| Crystal | Case | Functional | Remark | Result |
|---|---|---|---|---|
| CH<sub>2</sub>CHC on Si/Ti-terminated Ti<sub>5</sub>Si<sub>3</sub>(0001) | - | optB88-vdW//rev-vdW-DF2 | the same calculation in rev-vdW-DF2 missed its lab check; the program warned about an electronic state | E<sub>f</sub> (vs. CH<sub>4</sub>(g), H<sub>2</sub>(g)) 2.06 eV |
| bare AlN(10-10) surface | reaction Ga(CH3)3(g) → Ga(CH3)2* + CH3* (dissociative adsorption; Ga(CH3)2 goes to the N atom and CH3 to the Al atom) at two top atoms that face each other across a trough (bare Al and bare N), surface cell area 1.23 nm² | r2SCAN+rVV10 | the saddle covers only a later part of the step; the saddle may be that of another motion | q<sub>B</sub>(reacting Al, TS) 2.47 e; q<sub>B</sub>(reacting N, TS) -2.28 e; q<sub>B</sub>(reacting Ga, TS) 1.41 e; q<sub>B</sub>(reacting C, TS) -0.67 e |
| Cu-doped Σ3 (112)[1-10] symmetric tilt grain boundary in bcc Ta | areal solute density 1/0.80 nm⁻² | r²SCAN | not checked against measurements; the host has moments that may be an artifact | ΔE<sub>seg</sub>,FS from substitutional bulk Ta, minimum-energy site on either fracture surface, negative if bound -1.40 eV |
| an O vacancy with added F near the interface of amorphous SiO2 on amorphous InGaZnO4 | 0.1 Å into the amorphous SiO2 from interface 2 | HISS | one site in one model; a nearby site is lower; a lower state of another sort isn't counted; not checked against measurements | E<sub>bind</sub> of F (isolated-atom reference, positive = stable against loss of the atom), E<sub>F</sub> at the amorphous InGaZnO<sub>4</sub> VBM 3.86 eV; energy released on binding a free F atom, with the Fermi level at mid-gap of amorphous InGaZnO<sub>4</sub> 5.63 eV |
| (CH3)2NNH2 adsorbed on Mo(110) precovered with 10.7 CO per nm² | 1.12 nm² cell | RPBE//rev-vdW-DF2 | the same calculation in rev-vdW-DF2 missed its lab check on clean surfaces | adsorption energy E<sub>ads</sub> (negative = bound) 1.63 eV; coverage-induced change in adsorption energy from the clean surface (positive if weaker) 2.24 eV |
| a regular O atom near the interface of GeO2 on Ge(001) | 0.8 Å into the Ge from interface 2, total charge +1, reaction: H in a bond of the channel → H on the interface's O | r²SCAN | one path at one site in one model; only H's modes are counted; not checked against measurements | ZPE correction to E<sub>a</sub>,fwd with ordinary hydrogen (protium) -0.067 eV; zero-point correction to the forward migration or reaction barrier for ²H -0.048 eV; ZPE(transition state) − ZPE(final state) for hydrogen -0.200 eV; zero-point energy correction to the reverse barrier for deuterium -0.142 eV; zero-point vibrational energy (ZPVE) correction to the energy of reaction, with H 0.133 eV; ΔE<sub>ZPE</sub> (reaction, D) 0.094 eV |
| free-standing (101) slab of polar orthorhombic (Pca21) ZrO<sub>2</sub> with 7 cation layers | bulk polarization along c, pristine surfaces | one-shot HSE06 on r2SCAN+rVV10 orbitals and geometries | not checked against measurements; it may have no barrier to the lower form; only metastable; the k-mesh can miss a band edge | electron affinity from the bulk CBM at the positive polar surface 0.71 eV |
| transition state of the gas-phase protolysis ScCp2Cl + N2H4 → Sc(NH2NH)CpCl + CpH | singlet-state reaction | ωB97X-D3(BJ) | - | modulus of the imaginary frequency ω‡ 1143 cm-1; q<sub>Hirshfeld</sub> (first reactant fragment) -0.13 e |